First-principles data

With vdW-DF-cx, we obtain for ZrTi2N3 in P-3m1, trigonal (P-3m1 ordered phase, 17% dissimilar pairs) an electronic density of states near the Fermi level (within about 0.4 eV) of 0.376 states/eV per atom and a ΔE relative to the P-3m1 ordered structure (33% unlike pairs) of 1.347 meV per atom.

With PBEsol, we obtain for Sr3TiRuO7 in I4mm (-3% biaxial strain in the (110) plane) an electronic density of states near the Fermi level (within about 0.4 eV) of 0.285 states/eV per atom, a spin polarisation near the Fermi level of 2.10 % and a half-trace of the in-plane stress tensor (compression negative) of -9.864 GPa.

With PBEsol, we obtain for Ag2Nb3S6Te in Amm2 an electronic density of states near the Fermi level (within about 0.4 eV) of 0.384 states/eV per atom.

Calculations on Sn2Si6C7Ge in P3m1, trigonal ((0001) biaxial strain, ε = +1.6%) with LDA yield an electronic density of states near the Fermi level (within about 0.4 eV) of 0.095 states/eV per atom and a half-trace of the in-plane stress tensor (compression negative) of 5.457 GPa.

With GFN1-xTB (tight binding), we obtain for TiPt3S6Se2 in P3m1 an electronic density of states near the Fermi level (within about 0.4 eV) of 0.633 states/eV per atom.

With rev-vdW-DF2, we obtain for TaNbMo2S8 in Imm2, orthorhombic ((010) biaxial strain, ε = -1%) (remark: doubtful) an electronic density of states near the Fermi level (within about 0.4 eV) of 0.343 states/eV per atom.

With PBE+U, we obtain for Cu3SnO in P-4m2, tetragonal (remark: doubtful) an electronic density of states near the Fermi level (within about 0.4 eV) of 0.434 states/eV per atom.

With LAK, we obtain for PtNi3Si8 in R-3m, rhombohedral an electronic density of states near the Fermi level (within about 0.4 eV) of 0.264 states/eV per atom.

With r²SCAN, we obtain for La-123 (La-123) (pressure: 7.5 GPa) an electronic density of states near the Fermi level (within about 0.4 eV) of 0.263 states/eV per atom.

With optB88-vdW, we obtain for TaPt3S6Se2 in P2/m, monoclinic (remark: doubtful: the average over energy may be far from the value at the Fermi level itself, and can even change the other way) an electronic density of states near the Fermi level (within about 0.4 eV) of 0.329 states/eV per atom.

With PW91, we obtain for WMo2ReS8 in P-6m2, hexagonal (uniaxial [11-20] strain of +2%) an electronic density of states near the Fermi level (within about 0.4 eV) of 0.260 states/eV per atom.

Calculations on Ba3HfPb2O9 in P4/mmm with PBE (remark: doubtful) yield an electronic density of states near the Fermi level (within about 0.4 eV) of 0.078 states/eV per atom.

Calculations on HfTaFe4 in P63mc (+1.5% biaxial strain in the (0001) plane, other dimensions held) with PBE yield an electronic density of states near the Fermi level (within about 0.4 eV) of 1.072 states/eV per atom, a spin polarisation near the Fermi level of -9.45 %, a highest spin magnetic moment among all atomic sites of 1.858 μB and a half-trace of the in-plane stress tensor (compression negative) of 5.065 GPa.

Calculations on WTi3O8 in Cmmm, orthorhombic with r²SCAN (remark: doubtful) yield an electronic density of states near the Fermi level (within about 0.4 eV) of 0.382 states/eV per atom and a spin polarisation near the Fermi level of 62.64 %.

With PBE, we obtain for Hf3Pd2Si3 in Cmcm, orthorhombic an electronic density of states near the Fermi level (within about 0.4 eV) of 0.392 states/eV per atom.

With SCAN, we obtain for hexagonal Mg2Ni in P6222, hexagonal an electronic density of states near the Fermi level (within about 0.4 eV) of 0.467 states/eV per atom.

Calculations on Co3NiSi8 in Pm-3m, cubic (pressure: 4 GPa) with PBE yield an electronic density of states near the Fermi level (within about 0.4 eV) of 0.291 states/eV per atom.

Calculations on NbW2MoSe8 in Pmm2, orthorhombic ((010) biaxial strain, ε = -2.25%) with GFN1-xTB (tight binding) yield an electronic density of states near the Fermi level (within about 0.4 eV) of 0.317 states/eV per atom, a strain energy of 10.22 meV per atom and a half-trace of the in-plane stress tensor (compression negative) of -4.029 GPa.

Calculations on Co2NiAg2CuAl6 in Pmm2, orthorhombic with PBE yield an electronic density of states near the Fermi level (within about 0.4 eV) of 0.354 states/eV per atom, a spin polarisation near the Fermi level of -4.86 % and a highest spin magnetic moment among all atomic sites of 0.532 μB.

Calculations on TaNb3Te8 in P2/m with LDA yield an electronic density of states near the Fermi level (within about 0.4 eV) of 0.653 states/eV per atom.

With PBEsol, we obtain for Ge2Si9C in P3m1, trigonal (+1.6% biaxial strain in (0001), no Poisson relaxation) an electronic density of states near the Fermi level (within about 0.4 eV) of 0.087 states/eV per atom, a strain energy of 6.527 meV per atom and a half-trace of the in-plane stress tensor (compression negative) of 3.443 GPa.

Calculations on Ru2Co2NiSi10 in R3m, rhombohedral ((0001) biaxial strain, ε = +3%) with WC yield an electronic density of states near the Fermi level (within about 0.4 eV) of 0.401 states/eV per atom.

Calculations on GaInN2 in C2/m, monoclinic (using the ScInN2 cell parameters) with PBE (remark: doubtful) yield an electronic density of states near the Fermi level (within about 0.4 eV) of 0.021 states/eV per atom.

Calculations on TlTi5Se8 in C2/m (at 1 GPa) with LDA yield an electronic density of states near the Fermi level (within about 0.4 eV) of 0.639 states/eV per atom.